{"formula": "zinc-blende AlAs", "sg": "F-43m", "case": "Sn on Al's site, charge +1, no free-carrier scattering, 1e20 defects/cm³, 300 K, relaxation-time approximation", "xc": "HSE06 (partly with r²SCAN force constants) + T-matrix and Boltzmann transport", "remark": "the same calculation in r2SCAN missed its lab check on dopants that give free carriers; the defect's scattering is probably a little low", "frequency below which phonons contribute 50% of κL [THz]": 2.1, "MFP at the 50% point of the phonon thermal conductivity accumulation function [nm]": 140}
{"formula": "substrate-free ZrO2 film 6 cation layers thick, cut parallel to the (001) plane of the monoclinic P21/c crystal", "case": "HCl uptake: 2 per 27 Å² per face", "xc": "one-shot HSE06 on r²SCAN+rVV10 orbitals and geometries", "remark": "not checked against measurements", "E_surf (mean of both faces, relative to the crystal and free HCl at 0 K) [J m⁻²]": -0.09, "total energy referenced to the bulk monoclinic (P21/c) crystal and isolated HCl molecules at T = 0 K [meV per cation]": -23.8, "binding energy per adsorbed HCl relative to the pristine film (negative for favorable binding) [eV]": -1.308}
{"formula": "interstitial oxygen in amorphous indium gallium zinc oxide (In:Ga:Zn = 1:2:1)", "case": "charge -1, with O bonded to Zn at 2.03 Å, Ga at 2.03 Å, Ga at 2.10 Å, Zn at 2.14 Å", "xc": "DFT-r2SCAN", "remark": "a learned potential made the glass", "QTAIM charge of that O atom [e]": -1.02}
{"formula": "cubic boron monoarsenide", "case": "Cu interstitial defect (Cu_i), BTE-RTA, T = 300 K, q = +1, n_def = 1e20 cm⁻³, carrier-phonon scattering not included", "xc": "r²SCAN + T-matrix and Boltzmann transport", "remark": "this method missed its lab check on dopants that give free carriers", "frequency below which phonons contribute 50% of κL [THz]": 4.3, "MFP at the 50% point of the phonon thermal conductivity accumulation function [nm]": 230}